DFT (r2SCAN) run on AlCrZnS4 (Imma), neutral sulfur monovacancy (next to 1 Al, 2 Cr and 1 Zn), 28 atoms/cell finished: net spin moment of the cell = 12 μB, largest spin moment on one atom = 2.947 μB
DFT (r2SCAN) run on CuSiO3 (Pmma), Nb substituting for Si, 1 in 8 (remark: not the ground state) finished: net spin moment of the cell = 7 μB, largest spin moment on one atom = 0.683 μB
DFT (r2SCAN) run on AgCu2PS4 (Pmn21), Pd substituting for Cu, 25% Pd finished: net spin moment of the cell = 1 μB, largest spin moment on one atom = 0.401 μB
mBEEF run on HC2N3 (Cmc21), neutral N interstitial, 48-atom cell finished: net spin moment of the cell = 1 μB, largest spin moment on one atom = 0.549 μB